DFT results

| Formula | Space group | System | Theory | Result |
|---|---|---|---|---|
| Mo | Im-3m | ordered alloy with Ag on 1 of 16 Mo sites, neutral Mo15Ag cell of symmetry Pm-3m, in tension along [100], other stresses relaxed | r2SCAN | energy relative to the unstrained structure at 1% tensile strain 1.5 meV atom⁻¹; energy relative to the unstrained structure at 2.5% tensile strain 9.4 meV atom⁻¹; energy relative to the unstrained structure at 5% tensile strain 35.3 meV atom⁻¹; energy relative to the unstrained structure at 7.5% tensile strain 74.2 meV atom⁻¹; energy relative to the unstrained structure at 10% tensile strain 122.6 meV atom⁻¹; energy relative to the unstrained structure at 11.2% tensile strain 148.8 meV atom⁻¹ |
| cadmium sulfide (CdS) | P6₃mc, No. 186 | WZ, (0001)[11̄00] shear loading, other σ_ij = 0 | r2SCAN | energy increase ΔE relative to the unsheared crystal at 21% shear strain 47.3 meV atom⁻¹; energy increase ΔE relative to the unsheared crystal at 24.5% shear strain 62.0 meV atom⁻¹; energy increase ΔE relative to the unsheared crystal at 28% shear strain 77.3 meV atom⁻¹; energy increase ΔE relative to the unsheared crystal at 31.5% shear strain 92.4 meV atom⁻¹; energy increase ΔE relative to the unsheared crystal at 35% shear strain 105.9 meV atom⁻¹ |
| ZrO2 | Pca21 | polar orthorhombic structure, axes b < c < a, in tension along [010], other stresses relaxed | r2SCAN | energy relative to the unstrained structure at 1% tensile strain 1.1 meV atom⁻¹; energy relative to the unstrained structure at 2.5% tensile strain 7.1 meV atom⁻¹; energy relative to the unstrained structure at 5% tensile strain 28.3 meV atom⁻¹; energy relative to the unstrained structure at 7.5% tensile strain 63.3 meV atom⁻¹; energy relative to the unstrained structure at 10% tensile strain 110.7 meV atom⁻¹; energy relative to the unstrained structure at 12.5% tensile strain 167.6 meV atom⁻¹ |
| Ru | Fm3̄m, No. 225 | compressive loading in the [111] direction, uniaxial stress state | r2SCAN | strain energy at 0.8% compressive strain 1.8 meV atom⁻¹; strain energy at 2% compressive strain 11.0 meV atom⁻¹; strain energy at 4% compressive strain 46.0 meV atom⁻¹ |